Simulation summary

Mg2Rh5ZnP2 (P4/mbm, No. 127) by r2SCAN meta-GGA -> width of the hyperbolic region 0.00 eV, average interband contribution to Im(ε) in the 800–2500 nm range 36
Fe2MnGa (I4/mmm, No. 139) by r2SCAN meta-GGA -> width of the hyperbolic region 0.00 eV, average interband contribution to Im(ε) in the 800–2500 nm range 29